Simulation summary

Task: estimate the PBEsol+DMFT result for the (100) surface of YNiSiN [P4/nmm] (5.4 Å film).
Answer: largest lasting moment of a d shell in the paramagnet 0.067 μB, largest instantaneous moment of a d shell 0.977 μB and mass enhancement of the quasiparticles 1.133

Task: estimate the PBEsol+DMFT result for MnRh6CdIn4 [Cmmm].
Answer: largest lasting moment of a d shell in the paramagnet 4.134 μB and largest instantaneous moment of a d shell 4.215 μB

Q: What does PBEsol+DMFT give for Cs2LiCoC6N6 [Fm-3m]?
A: The largest lasting moment of a d shell in the paramagnet is 0.030 μB and the largest instantaneous moment of a d shell is 1.252 μB.

Q: What does PBEsol+DMFT give for a neutral vacancy on the Cu sublattice (V_Cu) (site 1 of 2) in K2Cu3Se4O12 [P-1] (supercell size: 42 atoms)?
A: The largest lasting moment of a d shell in the paramagnet is 0.895 μB and the largest instantaneous moment of a d shell is 0.977 μB.

Q: What does PBEsol+DMFT give for ordered LaPd2Sb1.5As0.5 [P-4m2]?
A: The largest lasting moment of a d shell in the paramagnet is 0.020 μB and the largest instantaneous moment of a d shell is 0.740 μB.

Q: What does PBEsol+DMFT give for Hf5Co2Sb [Fmmm]?
A: The largest lasting moment of a d shell in the paramagnet is 0.105 μB and the largest instantaneous moment of a d shell is 1.456 μB.

Q: What does PBEsol+DMFT give for Al on the Ni site (Al_Ni) in NiBiF5 [C2/c] (substitution level 1/4) (remark: not the ground state)?
A: The largest lasting moment of a d shell in the paramagnet is 1.945 μB and the largest instantaneous moment of a d shell is 1.960 μB.

Q: What does PBEsol+DMFT give for La2ZnVO6 [R-3]?
A: The largest lasting moment of a d shell in the paramagnet is 0.977 μB and the largest instantaneous moment of a d shell is 1.530 μB.

Task: estimate the PBEsol+DMFT result for Ta on the vanadium site (Ta_V) in CaV2O5 [Pmmn] (substitution level 1/8).
Answer: largest lasting moment of a d shell in the paramagnet 1.411 μB and largest instantaneous moment of a d shell 1.871 μB

Task: estimate the PBEsol+DMFT result for Mo on the Au site (Mo_Au) in fluorite-type AuAl2 (doped with 12.5% molybdenum).
Answer: largest lasting moment of a d shell in the paramagnet 0.184 μB and largest instantaneous moment of a d shell 1.750 μB

Q: What does PBEsol+DMFT give for Li on the Pt site (Li_Pt) (next to 11 Pt and 1 Ti) in TiPt8 [I4/mmm] (doped with 6.25% lithium)?
A: The largest lasting moment of a d shell in the paramagnet is 0.066 μB and the largest instantaneous moment of a d shell is 1.543 μB.

Q: What does PBEsol+DMFT give for a thin (10-10)-oriented layer of FeGa2Al6 (~12 Å thick, indexed on the ordered crystal's axes)?
A: The largest lasting moment of a d shell in the paramagnet is 0.465 μB, the largest instantaneous moment of a d shell is 1.660 μB and the mass enhancement of the quasiparticles is 1.477.

Q: What does PBEsol+DMFT give for NiFe [P63/mmc]?
A: The largest lasting moment of a d shell in the paramagnet is 1.774 μB and the largest instantaneous moment of a d shell is 2.364 μB.

Q: What does PBEsol+DMFT give for Ti on the Ca site (Ti_Ca) in ilmenite-type CaSnO3 (substitution level 1/8)?
A: The largest lasting moment of a d shell in the paramagnet is 1.943 μB and the largest instantaneous moment of a d shell is 2.064 μB.

Task: estimate the PBEsol+DMFT result for Cu on the Ge site (Cu_Ge) in MgGeAs2 [I-42d] (substitution level 1/10).
Answer: largest lasting moment of a d shell in the paramagnet 0.011 μB and largest instantaneous moment of a d shell 0.299 μB

Q: What does PBEsol+DMFT give for alpha-Sr2VO4?
A: The largest lasting moment of a d shell in the paramagnet is 0.700 μB and the largest instantaneous moment of a d shell is 1.579 μB.

Q: What does PBEsol+DMFT give for Sn on the Cr site (Sn_Cr) (site 2 of 2) in RhCr3S6 [R-3] (substitution level 1/9)?
A: The largest lasting moment of a d shell in the paramagnet is 3.086 μB and the largest instantaneous moment of a d shell is 3.332 μB.

Task: estimate the PBEsol+DMFT result for Mn5Ni(10-10) [P-62m] (7.4-Å-thick slab).
Answer: largest lasting moment of a d shell in the paramagnet 3.627 μB and largest instantaneous moment of a d shell 3.761 μB

Q: What does PBEsol+DMFT give for V3P [Pm-3n]?
A: The largest lasting moment of a d shell in the paramagnet is 0.136 μB and the largest instantaneous moment of a d shell is 1.834 μB.

Q: What does PBEsol+DMFT give for a neutral Fe vacancy in Ba3Fe3Si2TaO14 [P321] (46-atom cell) (remark: not the ground state)?
A: The largest lasting moment of a d shell in the paramagnet is 4.700 μB and the largest instantaneous moment of a d shell is 4.728 μB.

Q: What does PBEsol+DMFT give for Sc6Ru6ZnGa17 [Fm-3m]?
A: The largest lasting moment of a d shell in the paramagnet is 0.062 μB and the largest instantaneous moment of a d shell is 1.458 μB.

Task: estimate the PBEsol+DMFT result for Bi on the Pt site (Bi_Pt) (site 4 of 4) in VPt4S3Se7 [Cm] (doped with 25% bismuth).
Answer: largest lasting moment of a d shell in the paramagnet 1.805 μB and largest instantaneous moment of a d shell 2.345 μB

Q: What does PBEsol+DMFT give for VTaC2(100) [C2/m] (6.5-Å-thick slab)?
A: The largest lasting moment of a d shell in the paramagnet is 0.209 μB, the largest instantaneous moment of a d shell is 1.783 μB and the mass enhancement of the quasiparticles is 1.151.

Q: What does PBEsol+DMFT give for IrRh2Co4 [Imm2]?
A: The largest lasting moment of a d shell in the paramagnet is 0.815 μB, the largest instantaneous moment of a d shell is 1.668 μB and the mass enhancement of the quasiparticles is 1.997.

Task: estimate the PBEsol+DMFT result for TiFe2Co5 [I4/mmm].
Answer: largest lasting moment of a d shell in the paramagnet 2.411 μB and largest instantaneous moment of a d shell 2.678 μB

Task: estimate the PBEsol+DMFT result for lacunar spinel V4GeSe8.
Answer: largest lasting moment of a d shell in the paramagnet 0.907 μB, largest instantaneous moment of a d shell 2.022 μB and mass enhancement of the quasiparticles 2.174

Q: What does PBEsol+DMFT give for V2TiO5(010) [Cmcm] (9.6-Å-thick slab)?
A: The largest lasting moment of a d shell in the paramagnet is 1.943 μB and the largest instantaneous moment of a d shell is 2.168 μB.

Q: What does PBEsol+DMFT give for Li2CrO2F [P-3m1] (remark: not the ground state)?
A: The largest lasting moment of a d shell in the paramagnet is 2.887 μB and the largest instantaneous moment of a d shell is 3.033 μB.

Task: estimate the PBEsol+DMFT result for H on the O site (H_O) in tetragonal SrMoO4 (doped with 6.25% hydrogen).
Answer: largest lasting moment of a d shell in the paramagnet 0.885 μB and largest instantaneous moment of a d shell 1.695 μB

Q: What does PBEsol+DMFT give for Ti2TaSi4Ge2 [C2]?
A: The largest lasting moment of a d shell in the paramagnet is 0.075 μB, the largest instantaneous moment of a d shell is 1.631 μB and the mass enhancement of the quasiparticles is 1.074.

Q: What does PBEsol+DMFT give for a neutral vacancy on the vanadium sublattice (v_V) in MgVCo2 [P4/mmm] (supercell size: 32 atoms)?
A: The largest lasting moment of a d shell in the paramagnet is 0.300 μB and the largest instantaneous moment of a d shell is 1.862 μB.

Q: What does PBEsol+DMFT give for Fe5Ga2Si [I4/mmm]?
A: The largest lasting moment of a d shell in the paramagnet is 2.122 μB and the largest instantaneous moment of a d shell is 2.465 μB.